{"formula": "SrIr2GaSi", "sg": "P4/nmm", "xc": "DFT-r2SCAN", "bulk modulus [GPa]": 146}
{"formula": "MnMgCu2S4", "sg": "I-42m", "xc": "DFT-r2SCAN", "bulk modulus [GPa]": 71}
{"formula": "PtLu", "sg": "Pnma", "xc": "DFT-r2SCAN", "bulk modulus [GPa]": 121}
{"formula": "PtNb5Ta2", "sg": "I4/mmm", "xc": "DFT-r2SCAN", "bulk modulus [GPa]": 203}
{"formula": "FeCo3O8", "sg": "Cc", "xc": "r2SCAN+U", "bulk modulus [GPa]": 133}
{"formula": "PdNi3Ca3O8", "sg": "R-3m", "xc": "r2SCAN+U", "bulk modulus [GPa]": 142}
{"formula": "Al12NbZr3", "sg": "P4mm", "xc": "DFT-r2SCAN", "bulk modulus [GPa]": 116}
{"formula": "CuIrZr", "sg": "Cmcm", "xc": "DFT-r2SCAN", "bulk modulus [GPa]": 186}
{"formula": "AgY5Si2", "sg": "I4/mcm", "xc": "DFT-r2SCAN", "bulk modulus [GPa]": 66}
{"formula": "NpB2", "sg": "P6/mmm", "xc": "DFT-r2SCAN", "bulk modulus [GPa]": 160}
{"formula": "PtBiF7", "sg": "P2_1/c", "xc": "DFT-r2SCAN", "bulk modulus [GPa]": 48}
{"formula": "Na2MnU2(C2O4)6·4H2O", "sg": "P-1", "xc": "r2SCAN+U", "bulk modulus [GPa]": 44}
{"formula": "SnLa2CaN", "sg": "P4/mmm", "xc": "r2SCAN+rVV10", "bulk modulus [GPa]": 73}
{"formula": "Ni2CoLa2", "sg": "Immm", "xc": "DFT-r2SCAN", "bulk modulus [GPa]": 71}
{"formula": "La6SbAs3Te2", "sg": "C2/m", "xc": "r2SCAN+rVV10", "bulk modulus [GPa]": 66}
{"formula": "Hf4Au2CN", "sg": "P-3m1", "xc": "DFT-r2SCAN", "bulk modulus [GPa]": 179}